r²SCAN predicts that SrCuO2(O2) (P-1) has a gap slope with pressure of -22.1 meV/GPa, a calculated gap slope with log volume of 1.29 eV, a calculated least direct gap slope with log volume of 0.89 eV, a log moment slope with log volume of 2.47 and a hydrostatic bulk modulus of 58.2 GPa.
r2SCAN+U predicts that K2CoF4 (C2/m) has a gap slope with pressure of -12.9 meV/GPa, a calculated gap slope with log volume of 0.69 eV, a calculated least direct gap slope with log volume of 0.66 eV, a log moment slope with log volume of 0.04 and a hydrostatic bulk modulus of 53.3 GPa.
r2SCAN+U gives Zn2CrWO6 (P21/c) a gap slope with pressure of 6.2 meV/GPa, a calculated gap slope with log volume of -1.36 eV, a calculated least direct gap slope with log volume of -0.19 eV, a log moment slope with log volume of 0.19 and a hydrostatic bulk modulus of 217 GPa.
r²SCAN predicts that monoclinic calcium arsenate (C2/m) has a gap slope with pressure of 44.0 meV/GPa, a calculated gap slope with log volume of -4.40 eV, a calculated least direct gap slope with log volume of -4.27 eV and a hydrostatic bulk modulus of 99.9 GPa.